First-principles data

formula  symmetry  theory  density [g/cm³]  energy above competing phases [meV/atom]  cohesive energy [eV/atom]  states at Fermi level [per eV per atom]
LiLaSb2  P4/nmm  GGA-PBE  6.03  -30  3.72  0.32